## hydroxylated wz-ZnO(0001) (5.6 μ-OH nm⁻²), surface Zn atom (bonded to 4 O; 1.3 Å below the adsorbate-free surface's top heavy atom; one of 2 alike) beside the adsorbed product of the step O-ZnEt* + N2O → O-Zn(OEt)* + N2 (earlier: ZnEt2 binds at O-H and loses Et as C2H6), adsorbed at a surface density of 0.92 × 10¹⁴ per cm²
r2SCAN ΔSCF on r2SCAN+rVV10 geometries results
remark: its lab check passed, but had no case like this; the slab has an unscreened polarization field; the product may have lower forms
core-hole screening contribution to the Zn 2p3/2 BE shift relative to the substrate signal: 0.12 eV